Computed values

When nitrogen at an interstitial site (N_i) in HZO in Pc (polar orthorhombic phase, Hf and Zr in alternate (001) planes, charge +2, spin 1/2, about C1 symmetry, nucleus: Zr with 6 O at 2.06 to 2.25 Å and 1 N at 2.16 Å, 2.16 Å from the atom with the most spin) is calculated with HSE, the quadrupole coupling eQVzz/h of ⁹¹Zr is -40.1 MHz, the field-gradient asymmetry η is 0.79, the net spin on the atom (in its Voronoi cell) is -0.004 electrons, the net s spin on the atom (in its PAW sphere) is -0.001 electrons and the net d spin on the atom (in its PAW sphere) is -0.004 electrons.
When interstitial oxygen (O_i) in monoclinic zirconium dioxide in P2_1/c (charge +1, spin 1/2, about C1 symmetry, nucleus: Zr with 8 O at 2.07 to 2.59 Å, 2.59 Å from the atom with the most spin) is calculated with HSE (remark: this charge is never the stable one), the quadrupole coupling eQVzz/h of ⁹¹Zr is -26.7 MHz, the field-gradient asymmetry η is 0.10, the net spin on the atom (in its Voronoi cell) is -0.004 electrons, the net s spin on the atom (in its PAW sphere) is -0.001 electrons and the net d spin on the atom (in its PAW sphere) is -0.003 electrons.